Computed values

| crystal | method | remark | threshold shift [V] | added thickness [Å] | energy per cation from its crystalline oxide [eV] |
|---|---|---|---|---|---|
| amorphous-SiO2/mostly crystalline HfO2 interface with an oxide layer of V and W in a 50:50 ratio | r2SCAN | a learned potential made the glass | -0.227 | 4.048 | -0.025 |